First-principles data

At the r2SCAN+rVV10, harmonic level, Pb31SnSe32 (Pm-3m) (element: Sn) shows a one-dimensional root-mean-square displacement of tin at 298 K from r2SCAN of 0.158 Å.